r2SCAN+rVV10//rev-vdW-DF2 predicts that CH2C(O)CHC(CH2)O* → CH2C(O)CHC(CH)O* + H* on Ru(0001) already carrying 3.9 × 10¹⁴ CO/cm² (surface cell area 1.02 nm²) (remark: the same calculation in rev-vdW-DF2 missed its lab check on clean surfaces' barriers) has an energy barrier for the surface reaction from the adsorbed initial state of 1.04 eV, a reverse activation barrier from the separately adsorbed products of 0.66 eV and a change in apparent activation energy relative to the clean surface, both measured from the gas phase of 0.29 eV.
r2SCAN+rVV10//rev-vdW-DF2 gives the reaction MoCl4* → MoCl3* + Cl* on Mo(110) precovered with 10.7 H per nm² (1.12 nm² cell) (remark: the same calculation in rev-vdW-DF2 missed its lab check on clean surfaces' barriers; it may split as it lands) an energy barrier for the surface reaction from the adsorbed initial state of 0.30 eV.